Calculations on gaseous RuMe⁺ (quintet, cation of: methylruthenium) with B2GP-PLYP-D3(BJ)//ωB97X-D3(BJ) (remark: the singlet is spin-contaminated, so the true gap may differ much; a ground state's spin is unsure) yield an E(singlet) − E(quintet) of 0.77 eV.
Calculations on gaseous Mo(C2H4)(CO) (name: carbonyl(ethylene)molybdenum) with ωB97M-V//ωB97X-D3(BJ) (remark: a ground state's spin is unsure) yield an E(singlet) − E(quintet) of 0.10 eV and an electronic energy difference (triplet minus quintet) of 0.17 eV.
Calculations on gaseous RuF5⁻ (quintet, anion of: ruthenium pentafluoride) with ωB97M-V//ωB97X-D3(BJ) (remark: the singlet is spin-contaminated, so the true gap may differ much; a ground state's spin is unsure) yield an E(singlet) − E(quintet) of 0.38 eV.
With PBE0-D3(BJ)//ωB97X-D3(BJ), we obtain for gaseous RuI3⁺ (quintet, cation of: ruthenium triiodide) (remark: the singlet is spin-contaminated, so the true gap may differ much; a ground state's spin is unsure) an E(singlet) − E(quintet) of 0.32 eV.
Calculations on gaseous Mo(O)H⁻ (quintet, anion of: hydridooxomolybdenum) with r²SCAN-D4//ωB97X-D3(BJ) (remark: the singlet is spin-contaminated, so the true gap may differ much; a ground state's spin is unsure) yield an E(singlet) − E(quintet) of 0.41 eV.
Calculations on gaseous ReH3 (name: rhenium trihydride) with ωB97M-V//ωB97X-D3(BJ) (remark: the singlet is spin-contaminated, so the true gap may differ much; a ground state's spin is unsure) yield an E(singlet) − E(quintet) of 0.46 eV.
Calculations on gaseous Ru(OMe)2 (name: dimethoxoruthenium) with r²SCAN-D4//ωB97X-D3(BJ) (remark: the singlet is spin-contaminated, so the true gap may differ much) yield an E(singlet) − E(quintet) of 0.40 eV.
Calculations on gaseous OsF4 (name: osmium tetrafluoride) with ωB97M-V//ωB97X-D3(BJ) (remark: the singlet is spin-contaminated, so the true gap may differ much; a ground state's spin is unsure) yield an E(singlet) − E(quintet) of 0.42 eV.
Calculations on gaseous Ru(NH2)⁺ (quintet, cation of: amidoruthenium) with ωB97M-V//ωB97X-D3(BJ) (remark: the singlet is spin-contaminated, so the true gap may differ much) yield an E(singlet) − E(quintet) of 0.37 eV.
Calculations on gaseous RhS⁺ (quintet, cation of: rhodium monosulfide) with ωB97M-V//ωB97X-D3(BJ) (remark: the singlet is spin-contaminated, so the true gap may differ much) yield an E(singlet) − E(quintet) of 0.42 eV.
With r²SCAN-D4//ωB97X-D3(BJ), we obtain for gaseous WH2F⁻ (quintet, anion of: fluorodihydridotungsten) (remark: the singlet is spin-contaminated, so the true gap may differ much) an E(singlet) − E(quintet) of 0.52 eV.
With r²SCAN-D4//ωB97X-D3(BJ), we obtain for gaseous IrFCl⁺ (quintet, cation of: chlorofluoroiridium) (remark: the singlet is spin-contaminated, so the true gap may differ much) an E(singlet) − E(quintet) of 0.44 eV.